We ran DFT (r2SCAN) on a vacancy of Si in alpha-quartz SiO2 [P3221] (net spin 0 μB at charge 0 and 1 μB at charge -1, in a metastable form at charge 0) (remark: may be a broken-symmetry spin state; one charge is never the lowest (negative U); this method missed its lab check) and found that its trap level Et − Ev (0/1−) is 2.32 eV and its trap depth Ec − Et (0/1−) is 4.29 eV. We ran hybrid DFT (HSE06) on a Fe interstitial (Feᵢ) in monoclinic HfO₂ [P2₁/c] (charge +3, spin 3/2, about Ci symmetry, nucleus: Hf with 7 O at 2.03 to 2.23 Å, 3.01 Å from the atom with the most spin, mean of 2 alike) (remark: hardly checked against measurements for such a metal; the isotropic part lacks core polarization) and found that its smallest-magnitude principal value of the ¹⁷⁷Hf hyperfine tensor is 4.02 MHz, its hafnium-177 hyperfine interaction tensor eigenvalue with the middle absolute value is 4.31 MHz and its ¹⁷⁷Hf principal hyperfine coupling constant (largest in magnitude) is 5.25 MHz. When [Fe(OH)₃(H₂O)₃] in water (distorted octahedral, sextet) is calculated with ωB97M-V/SMD//B3LYP-D4 with no outer waters, the Fe–hydroxido Wiberg BO is 0.49 and the Fe–O(water) Wiberg bond order is 0.13. When the reaction SiClF* → SiF* + Cl* on Si-terminated IrSi(011) (axes b < a < c) is calculated with harmonic transition-state theory on r²SCAN+rVV10//rev-vdW-DF2 (remark: the same calculation in rev-vdW-DF2 missed its lab check on barriers), the log10 of the forward rate coefficient in s⁻¹ at 200 °C is 7.5, the log10 of the forward rate coefficient in s⁻¹ at 300 °C is 8.5, the log10 of the forward rate coefficient in s⁻¹ at 400 °C is 9.1 and the lg(k_rev/s⁻¹) at 300 °C, site-normalised, unit coverages is 8.8.